Simulation summary

With r²SCAN, we obtain for Y3Co5B2 (P4/mbm, #127) an E_f of -0.20 eV per atom.
Calculations on Pd13Pt2 (P-1) with r²SCAN yield an E_f of -0.01 eV per atom.
Calculations on ScMoGe (Pnma, #62) with r²SCAN yield an E_f of -0.61 eV per atom.
Calculations on ZrNbIn2 (P4/mmm, #123) with r²SCAN yield an E_f of -0.24 eV per atom.
With r2SCAN+U, we obtain for CaV2(PO4)2 (C2/c, #15) an E_f of -2.69 eV per atom.
Calculations on BaPtO3 (C2/m, #12) with r²SCAN yield an E_f of -1.71 eV per atom.
With r²SCAN, we obtain for SrAl3 (P63/mmc, #194) an E_f of -0.23 eV per atom.
Calculations on C16H20N4O4 (P-1, #2) with r2SCAN+rVV10 yield an E_f of -0.26 eV per atom.
Calculations on Cd4MnSe5 (I-4, #82) with r2SCAN+rVV10 yield an E_f of -0.76 eV per atom.
With r²SCAN, we obtain for Heusler ScPd2Sn an E_f of -0.89 eV per atom.
Calculations on RhIr2Pt6 (Fmmm, #69) with r²SCAN yield an E_f of 0.04 eV per atom.
With r²SCAN, we obtain for LaScPt2Cu (I-4m2, #119) an E_f of -0.97 eV per atom.
With r2SCAN+rVV10, we obtain for Cs2BaPaSe4 (P2/m, #10) an E_f of -1.82 eV per atom.
With r2SCAN+rVV10, we obtain for Mn2PtTe6 (P-31m, #162) an E_f of -0.39 eV per atom.
With r²SCAN, we obtain for CaIn2As2O7 (R32, #155) an E_f of -1.75 eV per atom.
Calculations on Gd2TiO5 (P21/c, #14) with r²SCAN yield an E_f of -3.62 eV per atom.
Calculations on Rb2Hg3Br8 (C2/m, #12) with r2SCAN+rVV10 yield an E_f of -0.97 eV per atom.
Calculations on Sc2Pt2Si3 (Cmcm, #63) with r²SCAN yield an E_f of -1.02 eV per atom.
With r2SCAN+rVV10, we obtain for SrSb (P-62m, #189) an E_f of -1.16 eV per atom.
With r2SCAN+U+rVV10, we obtain for NiCo5O12 (P-1) an E_f of -0.78 eV per atom.
With r²SCAN, we obtain for Hf2ZrIrN (Cmcm, #63) an E_f of -1.30 eV per atom.
Calculations on Hf4MnPd3 (P4/mmm, #123) with r²SCAN yield an E_f of -0.49 eV per atom.
With r²SCAN, we obtain for NiGaAm3S7 (P63) an E_f of -1.50 eV per atom.
Calculations on Fr2ZnPb (Cmcm, #63) with r²SCAN yield an E_f of -0.18 eV per atom.